formula  space group  case  experiment  functional  remark  result
HfVMn4 intermetallic  No. 216  neutral Vac_V defect, 24-atom supercell  -  PBEsol  -  density of states within about 0.4 eV of the Fermi level 1.415 states/eV per atom; spin polarisation near the Fermi level 7.64 %; net spin moment of the cell 4.657 μB; largest spin moment on one atom 0.374 μB
Ga2BN3(100) surface  No. 44  4.4 Å thick  -  HSE06  -  ionization energy 6.04 eV
Y5BSe4  I4/m  neutral B vacancy, 40-atom cell  -  HSE06  -  density of states within about 0.4 eV of the Fermi level 0.299 states/eV per atom
MgHfO3 (magnesium hafnate)  No. 148  neutral Xe_i defect, vs. pure elements, 70 atoms/cell  -  SevenNet-0 (machine-learned potential)  -  defect formation energy 11.07 eV
YPo  Fm-3m  (10-10) surface, 7.6 Å film  -  TM  -  work function 3.62 eV
Ti2WAl9 intermetallic  No. 69  -  -  HSE06  -  energy of formation -0.38 eV/atom
palladium aluminum germanide PdAl6Ge2  No. 157  neutral V_Ge defect, vs. pure elements, 27 atoms/cell  -  r2SCAN  doubtful: it includes the strain energy of another functional's geometry  defect formation energy 0.50 eV
scandium hafnium antimonide ScHfSb  No. 129  neutral Sb_Sc defect, vs. pure elements, 24 atoms/cell  -  r2SCAN+SOC  -  defect formation energy 2.88 eV
Hf2S3Se  No. 6  two-dimensional structure, 3 layers thick  -  HISS+SOC  doubtful  ionization energy 6.90 eV
Co5Pt2Pd intermetallic  No. 160  -  -  r2SCAN+rVV10  -  density of states within about 0.4 eV of the Fermi level 0.895 states/eV per atom; spin polarisation near the Fermi level -66.99 %; largest spin moment on one atom 2.115 μB
TaSe2H  No. 160  neutral V_Se defect (site 2 of 2), vs. pure elements, 28 atoms/cell  -  PET-OMat-S (machine-learned potential)  doubtful: it includes the strain energy of another functional's geometry  defect formation energy 2.38 eV
TiCoNi6 intermetallic  No. 123  -  -  r2SCAN  -  density of states within about 0.4 eV of the Fermi level 0.817 states/eV per atom; spin polarisation near the Fermi level -68.07 %; largest spin moment on one atom 2.173 μB; orbital moment of the most magnetic element 0.074 μB
FeLiAs2O7  No. 5  -  ordered moment = 4.28 μB (for Fe, incommensurate spiral structure, neutron powder diffraction)  PBEsol+SOC  -  largest spin moment on one atom 3.994 μB; largest orbital moment on one atom, in size 0.017 μB
Fe2Ir intermetallic  No. 12  (110) face, 10.5 Å thick  -  HISS  -  work function 4.06 eV
Tl2PtCl6 (thallium chloroplatinate)  No. 225  (111) face, 5.6 Å thick  -  PBEsol  -  surface energy 0.06 J/m2
Ti3Ir2Pt intermetallic  No. 123  (110) face, 8.1 Å thick  -  HSE06  -  density of states within about 0.2 eV of the Fermi level 0.683 states/eV per atom
Mn3Co2 intermetallic  No. 15  -  -  MEAM (force field)  without LO-TO splitting  top optical phonon 253 cm-1
BaMg4In8 intermetallic  No. 12  -  -  r2SCAN+SOC  -  density of states within about 0.4 eV of the Fermi level 0.371 states/eV per atom
Hf4CuGa  P4/mcc  (101) surface, 4.0 Å film  -  r2SCAN  -  density of states within about 0.2 eV of the Fermi level 0.930 states/eV per atom
Na3POS3 (sodium trithiophosphate)  No. 36  neutral P_i defect, 32-atom supercell  -  GW (G0W0 from r2SCAN)  -  theoretical widest gap near the Fermi level 2.668 eV; theoretical gap between filled and empty levels 2.668 eV
MnPt7 intermetallic  No. 139  neutral V_Mn defect, 32-atom supercell  -  r2SCAN  -  mean outward shift of the defect site's first shell of neighbours -0.028 Å; largest shift of a host atom 0.029 Å
Nb2Au intermetallic  No. 129  (100) face, 6.7 Å thick  -  r2SCAN  -  surface energy 2.28 J/m2
vanadium tantalum oxide VTaO4  No. 14  (001) face, 10.0 Å thick  -  PBEsol  -  net moment 0.33 μB/atom
MgSc4In3 intermetallic  No. 51  neutral In_Sc defect (site 2 of 2), vs. pure elements, 32 atoms/cell  -  HSE06  doubtful: it includes the strain energy of another functional's geometry  defect formation energy 0.68 eV